DFT results

a free-standing Hf0.5Zr0.5O2 slab (parent phase: monoclinic P21/c, orientation: (010), cation layers: 6) (ordered in alternate Hf and Zr planes, lattice relaxed in the film plane, areas from the initial cut, zero adsorbate coverage) was studied in HSE06 on r2SCAN+rVV10 geometries (remark: this method missed its lab check; the k-mesh can miss a band edge), where its ionisation energy (from the bulk band edge, face with the higher vacuum level) equals 8.90 eV and its ionisation energy (from the bulk band edge, face with the lower vacuum level) equals 8.87 eV.
an unsupported 5-cation-layer ZrO2 (010) slab cleaved from the centrosymmetric orthorhombic Pbcn phase (indices based on a 5.0 × 5.6 × 5.2 Å unit cell, bare surfaces) was studied in one-shot HSE06 on r2SCAN+rVV10 orbitals and geometries (remark: not checked against measurements; the Pbcn crystal isn't quite a minimum; it may have no barrier to the lower form; only metastable; the k-mesh can miss a band edge), where its ionisation energy (face with the higher vacuum level) equals 5.35 eV, its ionisation energy (face with the lower vacuum level) equals 5.32 eV, its electron affinity (face with the higher vacuum level) equals 1.24 eV, its electron affinity (face with the lower vacuum level) equals 1.21 eV and its calculated band gap (counting any surface states) equals 4.11 eV.
an unsupported 8-cation-layer (110) slab cleaved from ferroelectric o-HfO2 (Pca21) (polarization along c, NH substituted for O on both surfaces, 1 per surface per 36 Å² cell) was studied in HSE06 on r2SCAN+rVV10 geometries (remark: this method missed its lab check; sensitive to the arrangement of H; the k-mesh can miss a band edge), where its ionisation energy (from the bulk band edge, mean of both faces) equals 6.81 eV.